Simulation summary

1. Ba2SnPbO6 in P4/mmm: SevenNet-l3i5 (machine-learned potential) (remark: without LO-TO splitting) highest optical phonon frequency at Γ 593 cm-1
2. CdSe (cadmium selenide) in Fm-3m: r²SCAN+rVV10 (remark: without LO-TO splitting) highest optical phonon frequency at Γ 99 cm-1 [experiment: CdSe (wurtzite, P63mc): zone-centre TO phonon 174 cm⁻¹ (E1, Raman)]
3. GaCaSiH in P3m1, with the lattice vectors of CaGaGeH: PBE+D3 (remark: without LO-TO splitting) highest optical phonon frequency at Γ 1147 cm-1
4. Ba2TiNbSe6 in P-3m1: SevenNet-0 (machine-learned potential) (remark: without LO-TO splitting) highest optical phonon frequency at Γ 231 cm-1
5. cubic perovskite HfSrS3: PBEsol (remark: without LO-TO splitting) highest optical phonon frequency at Γ 365 cm-1
6. In4ScAl3N8 (indium scandium aluminum nitride) in Cm: PET-MAD-S 1.6 (machine-learned potential) (remark: without LO-TO splitting) highest optical phonon frequency at Γ 735 cm-1
7. MgPb2S2Se in P-3m1, ε_biax = +3% in the (0001) plane, all other strains zero: SevenNet-l3i5 (machine-learned potential) (remark: without LO-TO splitting) highest optical phonon frequency at Γ 222 cm-1
8. HgMgS2 (mercury magnesium sulfide) in P3m1, +2% strain applied along the [0001] axis: PBE (remark: without LO-TO splitting) highest optical phonon frequency at Γ 309 cm-1
9. MoTaGe2Si2 in Amm2: MACE-MPA-0 (machine-learned potential) (remark: without LO-TO splitting) highest optical phonon frequency at Γ 320 cm-1
10. TiSi (titanium silicide) in Cmmm, +2.25% [010]/[001] shear strain: LDA (remark: without LO-TO splitting) highest optical phonon frequency at Γ 371 cm-1
11. Ni-In compound NiIn2 in P-3m1: MACE-MPA-0 (machine-learned potential) (remark: without LO-TO splitting) highest optical phonon frequency at Γ 174 cm-1
12. Ti2SiGe in C2/m: r²SCAN (remark: without LO-TO splitting) highest optical phonon frequency at Γ 372 cm-1